Computed values

Within Boltzmann equation in r2SCAN, CdBe3S4 in R3m is found to have a wave-like tunneling fraction of the lattice thermal conductivity at room temperature from the Boltzmann transport equation with r2SCAN of 1.00 %, a κ$_L$,max/κ$_L$,min at room temperature (r2SCAN, BTE) of 2.38, a lattice contribution to the thermal conductivity along the least conducting axis at room temperature, calculated by solving the BTE with the r²SCAN functional of 8.56 W/m-K, a mean relative spectral width of the phonon modes at room temperature from Boltzmann transport theory at the r²SCAN level of 1.00 % and an average lattice thermal conductivity at room temperature (r2SCAN) of 16.4 W/m-K.
Within Boltzmann equation in r2SCAN, MgAl2SiN4 in I-42m is found to have a wave-like tunneling fraction of the lattice thermal conductivity at room temperature from the Boltzmann transport equation with r2SCAN of 0.15 %, a κ$_L$,max/κ$_L$,min at room temperature (r2SCAN, BTE) of 1.06, a minimum over directions of the r2SCAN lattice thermal conductivity (LTC) at room temperature of 119 W/m-K, a mean relative spectral width of the phonon modes at room temperature from Boltzmann transport theory at the r²SCAN level of 0.23 % and a BTE-calculated mean phonon thermal conductivity κ$_{ph}$ at room temperature using the r²SCAN functional of 123.64 W/m-K.